DFT results

crystal	symmetry	case	theory	remark	theoretical band gap [eV]	experimental value
Na2AlBS4	C2	-	DSH	-	5.5	-
(110)-oriented tetragonal HfZrTi2N4 surface	P4mm, no. 99	11.0 Å film	HSE06 hybrid DFT	-	0.0	-
Ti4AlC2S	P-6m2	(11-20) surface, 7.8 Å film	GAM	-	0.0	-
(110)-oriented tetragonal Pt5Al surface	P4/mmm, no. 123	9.8 Å film	rev-vdW-DF2	-	0.0	-
rhombohedral CaLa2P	R-3m, no. 166	-	HSE06 hybrid DFT	-	0.0	-
Ca2CdI6	C2/m	sheet, 1 layer	HISS	-	4.3	-
(100)-oriented monoclinic CuNiO2 surface	C2/m, no. 12	12.1 Å film	HSE12s	doubtful	4.2	CuNiO2 (phase not stated): band gap = 2.4 eV (sol-gel film, grain size 115 nm)
CaTaGe	P4/nmm	-	r2SCAN+SOC	-	0.0	-
Zr4PtCu	-	thin film exposing the (100) face, about 10 Å thick, with Nb for the outermost Zr	DFT (PBEsol)	-	0.0	-
orthorhombic LaPdSn2	Cmcm, no. 63	-	HSE06 hybrid DFT	-	0.0	-
(100)-oriented tetragonal La2RuZn4 surface	P4/nmm, no. 129	3.5 Å film	r2SCAN meta-GGA	-	0.0	-
hexagonal Ru7Co	P-6m2, no. 187	-	r2SCAN meta-GGA	-	0.0	-
hexagonal LaCuGa	P-62m, no. 189	-	r2SCAN meta-GGA	-	0.0	-
(110)-oriented tetragonal Fe2Pt3Ni surface	P4/mmm, no. 123	3.8 Å film	HSEsol	-	0.0	-
Au8Ag	-	thin film exposing the (110) face, about 12 Å thick ({100} on the underlying cubic axes), with Pd for the outermost Au	r2SCAN meta-GGA	-	0.0	-
orthorhombic Y2AgSe	Cmcm, no. 63	-	BLYP	-	0.0	-
ZrTiNi4Te6	Pm	-	BEEF-vdW	-	0.0	-
CoSBr	C2/m	sheet, 1 layer	rev-vdW-DF2	-	0.8	-
Cu2CdSiS4	I-42m	(100) surface, 10.8 Å film	HISS	-	2.4	bulk Cu2CdSiS4 (wurtz-stannite, Pmn21): band gap = 2.45 eV (300 K, indirect)
monoclinic HfSnPtS2Se4	Cm, no. 8	-	HSE06+D3(BJ)	-	1.6	-
tetragonal Y5Bi4S	I4/m, no. 87	-	r2SCAN+SOC	-	0.0	-
IrPd2Te6	P-31m	(10-10) surface, 18.5 Å film	r2SCAN+SOC	-	0.0	-
(010)-oriented orthorhombic Cd2HgSSe2 surface	Cmc2_1, no. 36	3.7 Å film	HSE06 hybrid DFT	-	2.3	-
(001)-oriented α-cristobalite BeF2 surface	P4_12_12, no. 92	8.3 Å film	WC	-	6.7	-
tetragonal PbAl2S4	P4/nbm, no. 125	-	revTPSS	-	2.3	-
(001)-oriented B19 MoRh surface	-	14.3 Å film	HISS	-	0.0	bulk MoRh (phase not stated): band gap = 0 eV (a metal, no gap)
Ba2HgAsBi	Cmc21	(100) surface, 4.8 Å film	HSE06 hybrid DFT	-	1.1	-
SrPtIn	-	thin film exposing the (001) face, about 14 Å thick (on the ordered crystal's own axes), with Au for the outermost Pt	HSE06 hybrid DFT	-	0.0	-
(110)-oriented tetragonal Ca3AgIn2 surface	P4/mmm, no. 123	13.1 Å film	rev-vdW-DF2	-	0.0	-
SrPd2Al	Pmmn	-	mBEEF	-	0.0	-
monoclinic K2Sn3Te5	C2/m, no. 12	-	BEEF-vdW	doubtful: the gap is so narrow that the bands may be crossed or inverted	0.0	-
CuZnAs	P63mc	-	HSE06 hybrid DFT	doubtful	0.2	-